First-principles data

[r2SCAN+rVV10] •Si≡O3 defect near the interface of SiO2 on Si-strained Si0.75Ge0.25(110), 4.3 Å into the amorphous SiO2 from interface 2, total charge 0, reaction: Si• + H2S → Si-SH + H (remark: one path at one site in one model; the bonds that change differ from those named; an end point may not be fully relaxed; may include a change elsewhere in the stack; only one step of a longer route, starting from an intermediate; not checked against measurements): apparent reaction barrier measured from the isolated neutral dangling bond and gaseous H2S = 0.26 eV, relative energy of the final state (zero: separated neutral dangling bond and H2S gas molecule) = -0.08 eV